DFT results

1. RbAsP2O7 [P-1]: HSE06, on the structure from r²SCAN, of the electrons alone, at long wavelengths birefringence in HSE06 0.156, refractive index in HSE06 1.563